DFT results

amorphous form of InGaZnO₄, Ga atom (neighbours O at 1.90, 1.91, 1.91 and 2.01 Å; H at 1.73 Å; nearest metal Zn at 3.05 Å; 1.73 Å from the defect) at an O vacancy holding one H (charge +1; as H on metal; the missing O was bonded to 3 In and 1 Ga; nearest metals Ga at 1.9 Å, In at 2.2 Å, In at 2.4 Å, In at 2.6 Å and Ga at 3.6 Å) by r2SCAN meta-GGA (remark: not checked against measurements; a learned potential made the glass; without the cell's charged background, about 0.2 eV higher per unit of positive charge; with the core hole its sign may differ) -> initial-state Ga 1s core-level shift (CLS) from the mean Ga binding energy in the defect-free film 0.65 eV, ΔEB(Ga 1s, initial state) with respect to the same site in the defect-free cell 0.33 eV
amorphous oxide of Ga and Zn in the atomic ratio 1:5, Ga atom (bonded to 4 O; 3.55 Å from the defect) at interstitial H (charge -1; as H on metal; nearest metals Zn at 1.6 Å, Zn at 1.8 Å, Zn at 1.9 Å, Zn at 3.3 Å and Zn at 3.4 Å) by r2SCAN meta-GGA (remark: not checked against measurements; a learned potential made the glass; usually not the lowest form at this charge; without the cell's charged background, about 0.2 eV higher per unit of positive charge; with the core hole its sign may differ) -> initial-state Ga 1s core-level shift (CLS) from the mean Ga binding energy in the defect-free film 0.32 eV, ΔEB(Ga 1s, initial state) with respect to the same site in the defect-free cell 0.07 eV
amorphous In-Ga-Zn-O (In:Ga:Zn = 1:3:2), Ga atom (bonded to 4 O; 3.71 Å from the defect) at interstitial H (charge +1; as a hydroxyl; nearest metals Ga at 2.4 Å, Zn at 2.5 Å, Zn at 2.8 Å, Zn at 2.9 Å and Zn at 2.9 Å) by r2SCAN meta-GGA (remark: not checked against measurements; a learned potential made the glass; without the cell's charged background, about 0.2 eV higher per unit of positive charge; with the core hole its sign may differ) -> initial-state Ga 1s core-level shift (CLS) from the mean Ga binding energy in the defect-free film 0.06 eV, ΔEB(Ga 1s, initial state) with respect to the same site in the defect-free cell 0.06 eV
amorphous form of Ga₂O₃, Ga atom (bonded to 5 O; to 4 O without the defect; 2.35 Å from the defect) at interstitial H (charge +1; as a hydroxyl; nearest metals Ga at 2.3 Å, Ga at 2.4 Å, Ga at 2.5 Å, Ga at 2.7 Å and Ga at 3.1 Å) by r2SCAN meta-GGA (remark: not checked against measurements; a learned potential made the glass; without the cell's charged background, about 0.2 eV higher per unit of positive charge; with the core hole its sign may differ) -> initial-state Ga 1s core-level shift (CLS) from the mean Ga binding energy in the defect-free film 0.20 eV, ΔEB(Ga 1s, initial state) with respect to the same site in the defect-free cell 0.09 eV
amorphous In-Ga oxide (In:Ga = 3:1), Ga atom (bonded to 4 O; 2.76 Å from the defect) at interstitial H (charge -1; as a hydroxyl; nearest metals In at 2.6 Å, Ga at 2.8 Å, Ga at 2.8 Å, In at 2.9 Å and Ga at 3.0 Å) by r2SCAN meta-GGA (remark: not checked against measurements; a learned potential made the glass; it may ionize in a larger cell; metals trap two of the electrons, and in HSE06 such forms are almost never as stable as charge +1; without the cell's charged background, about 0.2 eV higher per unit of positive charge; with the core hole its sign may differ) -> initial-state Ga 1s core-level shift (CLS) from the mean Ga binding energy in the defect-free film 0.07 eV, ΔEB(Ga 1s, initial state) with respect to the same site in the defect-free cell 0.06 eV
amorphous oxide of In and Ga in the atomic ratio 2:1, Ga atom (bonded to 4 O; 3.79 Å from the defect) at interstitial H (charge -1; as a hydroxyl; nearest metals Ga at 2.4 Å, In at 2.7 Å, In at 2.8 Å, In at 2.8 Å and In at 3.2 Å) by r2SCAN meta-GGA (remark: not checked against measurements; a learned potential made the glass; it may ionize in a larger cell; metals trap two of the electrons, and in HSE06 such forms are almost never as stable as charge +1; without the cell's charged background, about 0.2 eV higher per unit of positive charge; with the core hole its sign may differ) -> initial-state Ga 1s core-level shift (CLS) from the mean Ga binding energy in the defect-free film 0.07 eV, ΔEB(Ga 1s, initial state) with respect to the same site in the defect-free cell 0.07 eV
amorphous oxide of Ga and Zn in the atomic ratio 5:1, Ga atom (bonded to 5 O; to 4 O without the defect; 3.09 Å from the defect) at interstitial H (charge +1; as a hydroxyl; nearest metals Ga at 2.3 Å, Ga at 2.4 Å, Ga at 2.5 Å, Ga at 2.5 Å and Ga at 3.1 Å) by r2SCAN meta-GGA (remark: not checked against measurements; a learned potential made the glass; without the cell's charged background, about 0.2 eV higher per unit of positive charge; with the core hole its sign may differ) -> initial-state Ga 1s core-level shift (CLS) from the mean Ga binding energy in the defect-free film 0.13 eV, ΔEB(Ga 1s, initial state) with respect to the same site in the defect-free cell -0.06 eV
amorphous In-Ga-Zn-O (In:Ga:Zn = 10:1:1), Ga atom (bonded to 4 O; 3.25 Å from the defect) at interstitial H (charge +1; as a hydroxyl; nearest metals In at 2.5 Å, In at 2.6 Å, Zn at 2.8 Å, In at 3.1 Å and Ga at 3.3 Å) by r2SCAN meta-GGA (remark: not checked against measurements; a learned potential made the glass; without the cell's charged background, about 0.2 eV higher per unit of positive charge; with the core hole its sign may differ) -> initial-state Ga 1s core-level shift (CLS) from the mean Ga binding energy in the defect-free film 0.00 eV, ΔEB(Ga 1s, initial state) with respect to the same site in the defect-free cell 0.08 eV
amorphous oxide of In and Ga in the atomic ratio 1:2, Ga atom (neighbours O at 1.89, 1.91, 2.04, 2.05 and 2.09 Å; nearest metal Ga at 3.02 Å; 3.66 Å from the defect) at interstitial H (charge +1; as a hydroxyl; nearest metals Ga at 2.4 Å, In at 2.5 Å, Ga at 2.6 Å, In at 2.7 Å and Ga at 2.8 Å) by r2SCAN meta-GGA (remark: not checked against measurements; a learned potential made the glass; without the cell's charged background, about 0.2 eV higher per unit of positive charge; with the core hole its sign may differ) -> initial-state Ga 1s core-level shift (CLS) from the mean Ga binding energy in the defect-free film 0.15 eV, ΔEB(Ga 1s, initial state) with respect to the same site in the defect-free cell 0.24 eV
amorphous oxide of Ga and Zn in the atomic ratio 1:1, Ga atom (bonded to 4 O; 3.09 Å from the defect) at an O vacancy (charge 0; the missing O was bonded to 1 Ga and 2 Zn; nearest metals Ga at 1.4 Å, Zn at 1.6 Å, Zn at 2.2 Å, Ga at 3.1 Å and Ga at 3.5 Å) by r2SCAN meta-GGA (remark: not checked against measurements; a learned potential made the glass; with the core hole its sign may differ) -> initial-state Ga 1s core-level shift (CLS) from the mean Ga binding energy in the defect-free film 0.12 eV, ΔEB(Ga 1s, initial state) with respect to the same site in the defect-free cell -0.01 eV
amorphous oxide of Ga and Zn in the atomic ratio 2:1, Ga atom (bonded to 4 O; 2.82 Å from the defect) at an O vacancy holding two H (charge +2; as one H on metal and a hydroxyl; the missing O was bonded to 3 Ga; nearest metals Ga at 1.6 Å, Ga at 2.0 Å, Ga at 2.7 Å, Ga at 3.4 Å and Ga at 3.4 Å) by r2SCAN meta-GGA (remark: not checked against measurements; a learned potential made the glass; includes a lasting rearrangement of the glass; without the cell's charged background, about 0.2 eV higher per unit of positive charge; with the core hole its sign may differ) -> initial-state Ga 1s core-level shift (CLS) from the mean Ga binding energy in the defect-free film 0.33 eV, ΔEB(Ga 1s, initial state) with respect to the same site in the defect-free cell 0.06 eV
amorphous In-Ga-Zn-O (In:Ga:Zn = 1:2:1), Ga atom (bonded to 5 O; 2.60 Å from the defect) at interstitial H (charge -1; as a hydroxyl; nearest metals In at 2.6 Å, Ga at 2.6 Å, In at 2.6 Å, Ga at 2.9 Å and Ga at 3.3 Å) by r2SCAN meta-GGA (remark: not checked against measurements; a learned potential made the glass; metals trap two of the electrons, and in HSE06 such forms are almost never as stable as charge +1; includes a lasting rearrangement of the glass; without the cell's charged background, about 0.2 eV higher per unit of positive charge; with the core hole its sign may differ) -> initial-state Ga 1s core-level shift (CLS) from the mean Ga binding energy in the defect-free film 0.06 eV, ΔEB(Ga 1s, initial state) with respect to the same site in the defect-free cell 0.30 eV
amorphous oxide of In and Ga in the atomic ratio 1:1, Ga atom (bonded to 5 O; 2.75 Å from the defect) at an O vacancy holding two H (charge +2; as one H on metal and a hydroxyl; the missing O was bonded to 1 In and 2 Ga; nearest metals Ga at 1.6 Å, In at 2.1 Å, Ga at 2.7 Å, Ga at 3.0 Å and In at 3.2 Å) by r2SCAN meta-GGA (remark: not checked against measurements; a learned potential made the glass; without the cell's charged background, about 0.2 eV higher per unit of positive charge; with the core hole its sign may differ) -> initial-state Ga 1s core-level shift (CLS) from the mean Ga binding energy in the defect-free film -0.15 eV, ΔEB(Ga 1s, initial state) with respect to the same site in the defect-free cell 0.16 eV
amorphous In-Ga-Zn oxide (In:Ga:Zn = 2:1:1), Ga atom (bonded to 4 O; 3.14 Å from the defect) at interstitial H (charge +1; as a hydroxyl; nearest metals Zn at 2.4 Å, Ga at 2.5 Å, In at 2.7 Å, Zn at 2.8 Å and Ga at 3.1 Å) by r2SCAN meta-GGA (remark: not checked against measurements; a learned potential made the glass; without the cell's charged background, about 0.2 eV higher per unit of positive charge; with the core hole its sign may differ) -> initial-state Ga 1s core-level shift (CLS) from the mean Ga binding energy in the defect-free film 0.15 eV, ΔEB(Ga 1s, initial state) with respect to the same site in the defect-free cell 0.02 eV